Computed values

Formula & Space group & measured & Theory & Remark & Formation energy [eV/atom] \\
\hline
PCl5 & P21/c & PCl5 (P4/n): formation enthalpy -106 kcal/mol & LDA & doubtful: it includes the strain energy of another functional's geometry & -0.76 \\
B1 Ga3 In2 Sb6 & P3m1 & - & PET-MAD-S 1.6 (machine-learned potential) & - & -0.02 \\